DFT results

When Zn replacing Cd (Zn_Cd) (site 4 of 7) in triclinic Cd7S6Se in P1, No. 1 (on 1 of 14 sublattice sites) is calculated with DFT-r2SCAN, the unit-cell edge length a is 4.156 Å, the b lattice parameter is 9.276 Å, the lattice parameter c is 10.19 Å, the average nearest-neighbor distance at the 4-coordinate dopant site is 2.368 Å and the ΔV_atom/V_atom is -1.858 %.

We ran DFT-r2SCAN on monoclinic Pb3STe2 in C2/m, No. 12 and found that its mean atomic volume is 31.9 Å³/atom.

We ran rVV10 on Sb2SSe2 in R3m and found that its isotropic shear modulus μ (Hill approximation) is 22.94 GPa, its VRH Young's modulus is 57.72 GPa, its stiffness matrix element C11 is 87.37 GPa, its stiffness matrix element C12 is 27.96 GPa and its stiffness matrix element C13 is 24.72 GPa.

We ran EAM (force field) on a (110)-oriented tetragonal Pt3Ni2Au surface in P4/mmm, No. 123 (d_slab = 7.7 Å) and found that its specific surface energy is 2.06 J m-2.

When orthorhombic Ta3NbV6Si6 in Amm2, No. 38 is calculated with vdW-DF2, the near-Fermi-level density of states (DOS, window half-width ≈ 0.4 eV) is 0.739 states/eV per atom.

We ran DFT-PBEsol on a (11-20)-oriented rhombohedral PdSe surface in R3m, No. 160 (d_slab = 10.6 Å) and found that its near-Fermi-level density of states (DOS, window half-width ≈ 0.2 eV) is 0.473 states/eV per atom.

When tetragonal La10Sn4O3 in I4/mmm, No. 139 is calculated with DFT-r2SCAN, the near-Fermi-level density of states (DOS, window half-width ≈ 0.4 eV) is 0.843 states/eV per atom.

When a neutral vacancy on the Ir sublattice (V_Ir) (site 2 of 3) in orthorhombic Ta3Ir5 in Cmmm, No. 65 (Ir-rich environment, 32 atoms per supercell) is calculated with DFT-PBEsol, the ΔEf is 3.22 eV.